We ran PET-OMat-S (machine-learned potential) on Be2Cd3S3Te2 in R3m and found that its volume is 24.9 Å³/atom.

We ran PET-OMAD-S (machine-learned potential) on MoZr4 in I4/m and found that its bulk modulus B0 is 91 GPa.

When MgSe2 in R-3m is calculated with AM05, the volume is 24.8 Å³/atom.

When Zn2Sc in P6/mmm is calculated with MACE-MPA-0 (machine-learned potential) (remark: without LO-TO splitting), the maximum zone-center phonon frequency (no LO-TO splitting) is 198 cm^-1.

When CeNaS2 in R-3m is calculated with DFT (LDA), the net magnetization is 0.25 μ_B/atom.

We ran MACE-MPA-0 (machine-learned potential) on Sc2Ba3O7 in I4/mmm and found that its bulk modulus B0 is 94 GPa.

When Mo3Cu2 in I4/mmm is calculated with DFT-PBEsol, the bulk modulus B0 is 227 GPa.

When PbSn3Ge2Si2 in C2 is calculated with DFT-r2SCAN, the electronic DOS in a window of about ±0.4 eV centered on the Fermi energy is 0.072 states/eV per atom and the formation energy referenced to the I212121 phases of Sn2GeSi and Pb2GeSi is 1.783 meV atom⁻¹.

When FrKTiCl6 in F-43m is calculated with DD-r2SCANH, the calculated Eg (direct) is 5.231 eV.

When PtMgLiAs in F-43m (at the lattice parameters of LiMgPtSb) is calculated with TM, the electronic DOS in a window of about ±0.2 eV centered on the Fermi energy is 0.172 states/eV per atom and the mean Fermi velocity ⟨vF⟩ is 5.969 10⁵ m/s.

When NiIr in Pm-3m (at the lattice parameters of IrAl) is calculated with DFT-PBEsol, the net magnetization is 0.00 μ_B/atom.

When In2GaPSb2 in P-4m2 is calculated with DFT-r2SCAN, the formation energy per atom is -0.25 eV/atom.

When FeMnSe2 in P-4m2 (at the lattice parameters of MnFeS2) is calculated with rVV10 (remark: doubtful), the net magnetization is 0.25 μ_B/atom.

When Cu2Mg2Sr3As4 in P-3m1 is calculated with PET-OMat-S+D3(BJ) (machine-learned potential), the formation energy per atom is -0.86 eV/atom.

When BiGaSe in P21/m is calculated with rVV10 (remark: without LO-TO splitting), the maximum zone-center phonon frequency (no LO-TO splitting) is 232 cm^-1.

We ran DFT-r2SCAN on ZnLiPSe4 in I-4 and found that its formation energy per atom is -0.62 eV/atom.

We ran LAK on CdK2Br3Cl in Cm (remark: doubtful: it includes the strain energy of another functional's geometry) and found that its formation energy referenced to the C2/m phases of K2CdBr4 and K2CdCl4 is 5.080 meV atom⁻¹.

We ran non-SCC DFTB (tight binding) on orthorhombic tridymite (SiO2) in C2221 ((001) in-plane biaxial strain of +1%, no out-of-plane cell relaxation) and found that its elastic strain energy is 0.652 meV atom⁻¹ and its average in-plane stress (tensile positive) is 0.743 GPa.

When SnCdO3 in R3c is calculated with MACE-MPA-0 (machine-learned potential), the modulus of rigidity (Hill average) is 66.93 GPa, the polycrystalline Young's modulus (Hill) is 174.3 GPa, the elastic constant C11 is 273.7 GPa, the elastic constant C12 is 130.5 GPa, the elastic constant C13 is 96.59 GPa and the elastic constant C33 is 176.0 GPa.

When VTi2C3 in Immm is calculated with DFT-PBEsol, the room-temperature resistivity is 23.5 uOhm cm.

We ran DFT-r2SCAN on CdAg2SiS4 in Pmn21 and found that its min. optical phonon freq. at Γ (imag. as negative) is 31.53 cm^-1.

When AuAg3La2Si4 in C222 (pressure: 1.5 GPa) is calculated with HSE12, the electronic DOS in a window of about ±0.2 eV centered on the Fermi energy is 0.182 states/eV per atom.

We ran BEEF-vdW on AsTe2 in C2/m and found that its formation energy per atom is 0.05 eV/atom.

When La2YLuPSbBi2 in Pm is calculated with r2SCAN+SOC, the volume is 31.0 Å³/atom.